Crystal & Space group & Functional & Shortest Co–F distance [Å] \\
\hline
Co$_{2}$F$_{5}$ (cobalt fluoride) & Cc, no. 9 & r2SCAN+U & 1.82 \\